DFT results

With r²SCAN, we obtain for SrCaCl2 (space group R-3m) an E$_f$ of -1.93 eV per atom.

Calculations on Si3Ge3N8 (space group R-3m) with RPA@r2SCAN yield an E$_f$ of -0.58 eV per atom.